1. AlGaInO6Sc [R3], 1 + 1 superlattice: LDA elastic constant C33 322.5 GPa, elastic constant C44 89.27 GPa, maximum phonon frequency at Γ (simulation cell) 682.4 cm⁻¹, ν_VRH 0.315, aggregate compressional wave velocity V_P 7.727 km s⁻¹, speed of sound (shear waves, polycrystal) 4.017 km s⁻¹
2. molybdenum [Im-3m]: GGA-PBEsol unit-cell parameter a 3.130 angstrom, D_calc 10.39 g/cm³, mean distance to the closest neighbouring atom 2.711 angstrom, average distance from Mo to its 8 nearest neighbors 2.711 angstrom; vs measured: a = 3.15 Å (bcc, 298 K), density 10.22 g/cm³ (at STP)
3. SnSb2Te4, sheet: LDA CBM depth below vacuum 4.54 eV
4. molybdenum disulphide, ultrathin sheet, two layers, parallel, S over S: LDA IP 5.91 eV
5. indium monosulfide, ultrathin sheet, two layers, parallel, S over S: LDA IP 6.38 eV
6. InGaSe2 [Pmn21]: GGA-PBE (remark: doubtful: it includes the strain energy of another functional's geometry) ΔH_f -0.45 eV/atom
7. 4H-zinc(II) selenide: GLLB-SC calculated band-gap energy 2.39 eV; vs measured: ZnSe (zincblende, F-43m): band gap 2.67 eV
8. IrNiCu2 [P3m1]: GGA-PBEsol total magnetic moment per atom 0.24 μB per atom